N on O's site near the interface of amorphous Al2O3 on amorphous InGaZn4O7 (0.3 Å into the amorphous Al2O3 from interface 1, at a site bonded to 1 Al + 1 Ga + 2 Zn) was studied in HSE06 hybrid DFT (remark: one site in one model; shallow levels aren't counted; includes a wider rearrangement of the stack; a more oxidized form may be more stable; a charge that is stable in HSE06 wasn't tried in r2SCAN), where its thermodynamically stable charge state with EF at the valence band maximum of amorphous InGaZn4O7 equals 5 e and its stable defect charge for the Fermi level at the bottom of the conduction band of amorphous InGaZn4O7 equals -1 e.
Within HISS, interstitial C atom in the vicinity of the a-HfO2/a-InGaZn4O7 interface (4.5 Å into the amorphous InGaZn4O7 from interface 2, bonded to 3 O at charge +4, bonded to 1 Ga + 2 O at charge +2) (remark: one site in one model; shallow levels aren't counted) is found to have a thermodynamically stable charge state with EF at the valence band maximum of amorphous InGaZn4O7 of 4 e and a stable defect charge for the Fermi level at the bottom of the conduction band of amorphous InGaZn4O7 of 2 e.